Compound  System  Functional  Remark  Result
amorphous InGaZnO4 of low density (5.24 g/cm³)  Ga atom (neighbours O at 1.91, 1.92, 1.95 and 2.12 Å; H at 1.57 Å; nearest metal Zn at 2.89 Å; 1.57 Å from the defect) at an O vacancy holding one H (charge -1; as H on metal; the missing O was bonded to 2 Ga and 1 Zn; nearest metals Zn at 1.5 Å, Ga at 1.7 Å, Ga at 2.1 Å, In at 3.3 Å and In at 3.8 Å)  DFT-r2SCAN  such values missed their lab check; a learned potential made the glass; metals trap two of the electrons, and in HSE06 such forms are almost never as stable as charge +1  ⁷¹Ga QCC (C_Q) -17.3 MHz; η (EFG) 0.59
Ga2O3 in the amorphous state  Ga atom (bonded to 5 O; 3.86 Å from the defect) at interstitial H (charge -1; as H on metal; nearest metals Ga at 1.5 Å, Ga at 3.0 Å, Ga at 3.1 Å, Ga at 3.1 Å and Ga at 3.2 Å)  LAK on r2SCAN geometries  such values missed their lab check; a learned potential made the glass; usually not the lowest form at this charge  ⁷¹Ga QCC (C_Q) 14.7 MHz
amorphous In-Ga-Zn oxide (In:Ga:Zn = 1:3:2)  Ga atom (bonded to 5 O; to 4 O without the defect; 3.58 Å from the defect) at an O vacancy (charge +2; the missing O was bonded to 2 In, 1 Ga and 1 Zn; nearest metals Ga at 2.1 Å, In at 2.3 Å, Zn at 2.5 Å, In at 2.7 Å and Ga at 3.6 Å)  DFT-r2SCAN  such values missed their lab check; a learned potential made the glass; includes a lasting rearrangement of the glass  ⁷¹Ga QCC (C_Q) -18.7 MHz; η (EFG) 0.45